Calculated properties

At the HSE06+SOC level, p-type transport in Na2Si2O5 [P21/c, no. 14] (remark: The holes are so heavy that they may hop rather than move in bands, which the calculation assumes) shows a Seebeck coefficient at 300 K (doping 1e+18 per cm³) of 794 μV/K, a Seebeck coefficient at 300 K (doping 1e+19 per cm³) of 595 μV/K, a Seebeck coefficient at 300 K (doping 1e+20 per cm³) of 396 μV/K and a Seebeck coefficient at 300 K (doping 1e+21 per cm³) of 194 μV/K.
According to r2SCAN, clinopyroxene ScNaGe2O6 (T = 300 K) has a lattice thermal conductivity of 2.9 W/(m K), an isotopically pure lattice thermal conductivity of 2.9 W/(m K), a lattice thermal conductivity in 100 nm grains of 2.5 W/(m K), a lattice thermal diffusivity of 1.2 mm²/s, an isochoric heat capacity of 2.48 MJ/(m³ K) and a heat capacity weighted anharmonic linewidth percent of frequency of 3.6.
According to r2SCAN, Lu15YO24 [C2] (remark: signs depend on the cell's orientation) has a piezoelectric strain coefficient (d14) of 0.0 pC/N, a piezoelectric strain coefficient (d16) of 0.3 pC/N, a piezoelectric strain coefficient (d21) of 0.1 pC/N, a piezoelectric strain coefficient (d22) of 0.0 pC/N, a piezoelectric strain coefficient (d23) of 0.0 pC/N and a piezoelectric strain coefficient (d25) of 0.0 pC/N.
According to r²SCAN+rVV10, Y2CBr2 [R-3m] (at 300 K) has a frequency below which heat is carried (50%) of 61 cm-1 and a frequency below which heat is carried (90%) of 158 cm-1.
According to HSE06, AgGeSbO5 [C2/c, no. 15] has an electronic permittivity of 3.67, a refractive index of 1.92, a birefringence of 0.051, a reflectance below the gap of 0.099 and an electronic polarisability of 11.4 Å³ per formula unit.
At the r2SCAN level, NH4ZnBP2O8 [P-1, no. 2] shows a rms displacement at 298 K (Zn, a) of 0.103 Å, a rms displacement at 298 K (Zn, b) of 0.106 Å, a rms displacement at 298 K (Zn, c) of 0.098 Å, a rms displacement at 298 K (B, a) of 0.082 Å, a rms displacement at 298 K (B, b) of 0.091 Å and a rms displacement at 298 K (B, c) of 0.093 Å.
At the r2SCAN level, EuB4O7 [Pmn21, no. 31] (T = 600 K) shows a lattice thermal conductivity within one 100 nm grain (a) of 4.3 W/(m K), a lattice thermal conductivity within one 100 nm grain (b) of 5.5 W/(m K) and a lattice thermal conductivity within one 100 nm grain (c) of 5.4 W/(m K).
At the r2SCAN level, Sc2MgRh4Ga [P4/mmm] shows a phonon-limited resistivity at 300 K of 7.8 μΩ cm.
At the r2SCAN level, diaspore (AlO2H) [Pnma, no. 62] (T = 600 K) shows a lattice thermal conductivity (a) of 9.5 W/(m K), a lattice thermal conductivity (b) of 19 W/(m K) and a lattice thermal conductivity (c) of 9.3 W/(m K).
At the r²SCAN+U level, ZnNiCoF6 [P-31c] shows a highest phonon frequency of 509 cm-1, a highest longitudinal phonon frequency at gamma of 506 cm-1, a mean phonon frequency of 273 cm-1, a Debye temperature of the mean phonon frequency of 525 K, a widest phonon gap of 0 cm-1 and a zero point energy of 50.9 meV/atom.
According to HSE06, Ba2SrSeO6 [Fm-3m] has an electronic permittivity of 3.67, a refractive index of 1.92, a birefringence of 0.000, a reflectance below the gap of 0.099 and an electronic polarisability of 16.5 Å³ per formula unit.
At the r²SCAN+SOC level, SnBeAg2S4 [I-42m, no. 121] (remark: The undoped crystal's own electrons and holes change the coefficient by 10 μV/K or more up to 10¹⁹ per cm³ at 900 K, and the second set's often at heavier doping and lower temperature too. Those values, of which some even have their sign reversed, hang on the gap, and on giving electrons and holes the same relaxation time. r2SCAN usually makes a gap too narrow. HSE06 gives these bands a gap of 1.45 eV) shows a undoped conductivity over relaxation time (600 K) of 0.0033 ×10¹⁸ per Ω m s and a undoped conductivity over relaxation time (900 K) of 0.078 ×10¹⁸ per Ω m s.